{"formula": "ordered Mg₀.₇₅Zn₀.₂₅O", "sg": "Pm3̄m", "case": "(001) plane strained biaxially by +1.6%, remaining dimensions unchanged", "xc": "PBE", "remark": "without LO-TO splitting", "highest-frequency Γ mode without LO–TO splitting [cm^-1]": 499}